DFT results

Within r²SCAN on r²SCAN+rVV10 geometries, a free-standing (101) film of 6 cation layers cut from tetragonal (P42/nmc) ZrO2 (indexed on a 3.6 × 3.6 × 5.2 Å cell, bare, doped with 1 Hf for Zr per 45 Å² cell, dopants in the second cation layer) (remark: not checked against measurements) is found to have a solution energy (taking up monoclinic HfO2 and giving off monoclinic ZrO2) of 0.061 eV per Hf and a doping-induced shift of the dopant-side vacuum level relative to the far-side vacuum level of 0.01 eV.